First-principles data

| formula | functional | E_vac(with sheet) − E_vac(without sheet) [eV] |
|---|---|---|
| monolayer WSSe (S side down) on Ag(110) | r²SCAN+rVV10 | -0.517 |
| monolayer antimonene on Al(111) | r²SCAN+rVV10 | -0.025 |